Computed values

Task: estimate the PBEsol result for LiMnZrS4 (Imma).
Answer: largest local spin magnetic moment μ_spin 3.292 μB